BEEF-vdW run on In4PoRb4Te3 in Cm, no. 8 (remark: doubtful: it includes the strain energy of another functional's geometry) finished: ΔH_f = -0.7 eV atom⁻¹
MACE-MPA-0 (machine-learned potential) run on BeNaP in P-6m2, no. 187 finished: ΔH_f = -0.5 eV atom⁻¹